Computed values

In2B2N2AsP in Pm, no. 6 / revPBE / computed band gap: 0.00 eV